Task: estimate the r²SCAN result for the amorphous Hf₀.₉Al₀.₁O₁.₉₅/Ge interface (remark: a learned potential made the glass; this method failed its lab check).
Answer: insulator density 8.418 g/cm3 and gate dielectric optical permittivity ε_opt 3.997

Task: estimate the r²SCAN result for the amorphous Si₀.₉Ta₀.₁O₁.₂₅N₀.₅₃/4H-SiC interface (remark: a learned potential made the glass).
Answer: insulator density 3.017 g/cm3 and gate dielectric optical permittivity ε_opt 2.772

Q: What does r²SCAN give for the amorphous Ta₀.₆Al₀.₄O₂.₁/GaN interface (remark: a learned potential made the glass)?
A: The insulator density is 5.587 g/cm3 and the gate dielectric optical permittivity ε_opt is 3.299.

Q: What does r²SCAN give for the amorphous Al₂Hf₂O₇/GaN interface (remark: a learned potential made the glass)?
A: The insulator density is 6.537 g/cm3 and the gate dielectric optical permittivity ε_opt is 3.517.

Task: estimate the r²SCAN result for the amorphous Ta₀.₇Ho₀.₃O₂.₂/GaN interface (remark: a learned potential made the glass).
Answer: insulator density 7.581 g/cm3 and gate dielectric optical permittivity ε_opt 3.875

Q: What does r²SCAN give for the amorphous B₀.₉P₀.₁O₁.₆/Si interface (remark: a learned potential made the glass; this method failed its lab check)?
A: The insulator density is 1.589 g/cm3 and the gate dielectric optical permittivity ε_opt is 1.922.

Task: estimate the r²SCAN result for amorphous Tm0.7Sc0.3O0.91N0.39 on GaN (remark: a learned potential made the glass).
Answer: insulator density 7.663 g/cm3 and gate dielectric optical permittivity ε_opt 4.720

Task: estimate the r²SCAN result for amorphous Si0.8Al0.2O0.42N0.99 on GaN (remark: a learned potential made the glass).
Answer: insulator density 2.652 g/cm3 and gate dielectric optical permittivity ε_opt 3.278

Q: What does r²SCAN give for amorphous Pr0.6Ga0.4O1.5 on Si (remark: a learned potential made the glass; this method failed its lab check)?
A: The insulator density is 5.994 g/cm3 and the gate dielectric optical permittivity ε_opt is 3.855.

Task: estimate the r²SCAN result for amorphous Al0.5B0.5O1.09N0.27 on GaN (remark: a learned potential made the glass).
Answer: insulator density 2.304 g/cm3 and gate dielectric optical permittivity ε_opt 2.555

Q: What does r²SCAN give for the amorphous Sr₀.₇P₀.₃O₀.₈₈N₀.₃₈/GaN interface (remark: a learned potential made the glass)?
A: The insulator density is 3.797 g/cm3 and the gate dielectric optical permittivity ε_opt is 3.137.

Task: estimate the r²SCAN result for the amorphous Ta₀.₉Nb₀.₁O₂.₅/GaN interface (remark: a learned potential made the glass).
Answer: insulator density 6.322 g/cm3 and gate dielectric optical permittivity ε_opt 3.926

Q: What does r²SCAN give for the amorphous Ti₀.₆Y₀.₄O₁.₈/SiGe interface (remark: a learned potential made the glass; this method failed its lab check)?
A: The insulator density is 4.267 g/cm3 and the gate dielectric optical permittivity ε_opt is 4.415.

Q: What does r²SCAN give for the amorphous Dy₀.₆Si₀.₄O₁.₂₄N₀.₃₁/GaN interface (remark: a learned potential made the glass)?
A: The insulator density is 6.321 g/cm3 and the gate dielectric optical permittivity ε_opt is 3.589.

Q: What does r²SCAN give for the amorphous B₂Hf₂O₇/InP interface (remark: a learned potential made the glass; this method failed its lab check)?
A: The insulator density is 5.603 g/cm3 and the gate dielectric optical permittivity ε_opt is 3.046.

Q: What does r²SCAN give for amorphous Ga0.7La0.3O1.5 on monolayer WS2 (remark: a learned potential made the glass; this method failed its lab check)?
A: The insulator density is 5.318 g/cm3 and the gate dielectric optical permittivity ε_opt is 3.570.

Task: estimate the r²SCAN result for the amorphous Y₀.₆Ho₀.₄O₁.₅/4H-SiC interface (remark: a learned potential made the glass).
Answer: insulator density 6.425 g/cm3 and gate dielectric optical permittivity ε_opt 3.815

Task: estimate the r²SCAN result for the amorphous La₀.₅Tb₀.₅O₁.₀₉N₀.₂₇/Si interface (remark: a learned potential made the glass; this method failed its lab check).
Answer: insulator density 6.780 g/cm3 and gate dielectric optical permittivity ε_opt 4.569

Task: estimate the r²SCAN result for amorphous Be0.9Zr0.1O1.1 on GaN (remark: a learned potential made the glass).
Answer: insulator density 2.885 g/cm3 and gate dielectric optical permittivity ε_opt 2.925

Q: What does r²SCAN give for the amorphous Zr₀.₈Mg₀.₂O₁.₈/GaN interface (remark: a learned potential made the glass)?
A: The insulator density is 4.892 g/cm3 and the gate dielectric optical permittivity ε_opt is 4.173.

Q: What does r²SCAN give for the amorphous Mg₀.₆Hf₀.₄O₁.₄/MoS₂ monolayer interface (remark: a learned potential made the glass; this method failed its lab check)?
A: The insulator density is 6.130 g/cm3 and the gate dielectric optical permittivity ε_opt is 3.437.

Q: What does r²SCAN give for the amorphous Zr₀.₇La₀.₃O₁.₁₃N₀.₄₈/4H-SiC interface (remark: a learned potential made the glass)?
A: The insulator density is 5.492 g/cm3 and the gate dielectric optical permittivity ε_opt is 5.115.

Task: estimate the r²SCAN result for the amorphous Ta₀.₇Zr₀.₃O₂.₃₅/SiGe interface (remark: a learned potential made the glass; this method failed its lab check).
Answer: insulator density 6.533 g/cm3 and gate dielectric optical permittivity ε_opt 4.086

Task: estimate the r²SCAN result for amorphous P0.7Ti0.3O2.35 on 4H-SiC (remark: a learned potential made the glass).
Answer: insulator density 2.328 g/cm3 and gate dielectric optical permittivity ε_opt 2.653

Q: What does r²SCAN give for the amorphous Ta₀.₉La₀.₁O₂.₄/Si interface (remark: a learned potential made the glass; this method failed its lab check)?
A: The insulator density is 7.070 g/cm3 and the gate dielectric optical permittivity ε_opt is 4.065.

Task: estimate the r²SCAN result for the amorphous In₂Ti₂O₇/Ge₇Sn interface (remark: a learned potential made the glass; this method failed its lab check).
Answer: insulator density 5.030 g/cm3 and gate dielectric optical permittivity ε_opt 4.481

Q: What does r²SCAN give for the amorphous Ta₀.₈Ge₀.₂O₂.₄/4H-SiC interface (remark: a learned potential made the glass)?
A: The insulator density is 6.350 g/cm3 and the gate dielectric optical permittivity ε_opt is 3.701.

Q: What does r²SCAN give for the amorphous Sn₀.₇La₀.₃O₁.₈₅/InAs interface (remark: a learned potential made the glass; this method failed its lab check)?
A: The insulator density is 6.226 g/cm3 and the gate dielectric optical permittivity ε_opt is 3.986.

Q: What does r²SCAN give for the amorphous Ga₀.₈La₀.₂O₁.₅/4H-SiC interface (remark: a learned potential made the glass)?
A: The insulator density is 5.166 g/cm3 and the gate dielectric optical permittivity ε_opt is 3.494.

Q: What does r²SCAN give for the amorphous Be₀.₈La₀.₂O₁.₁/GaN interface (remark: a learned potential made the glass)?
A: The insulator density is 3.996 g/cm3 and the gate dielectric optical permittivity ε_opt is 3.224.

Q: What does r²SCAN give for the amorphous Sc₀.₆Y₀.₄O₁.₅/4H-SiC interface (remark: a learned potential made the glass)?
A: The insulator density is 4.289 g/cm3 and the gate dielectric optical permittivity ε_opt is 4.027.

Task: estimate the r²SCAN result for the amorphous Nd₀.₇Ca₀.₃O₁.₃₅/GaN interface (remark: a learned potential made the glass).
Answer: insulator density 5.567 g/cm3 and gate dielectric optical permittivity ε_opt 3.885